formula, symmetry, theory, remark, "average lattice thermal conductivity of the isotopically pure crystal at 300 K (BTE, r2SCAN+U) [W/mK]"
O8Si2V3, "Cmce, no. 64", r2SCAN+U+rVV10, without scattering by spins, 13.34